Calculated properties

| formula | case | theory | remark | segregation energy from its most stable site in bulk Mo (negative if bound) (most stable site) [eV] |
|---|---|---|---|---|
| Sc solutes at the symmetric Σ3 (111)[1-10] tilt boundary in bcc Mo | with 1.45 solute atoms per square nanometre | r2SCAN meta-GGA | this method missed its lab check | -0.45 |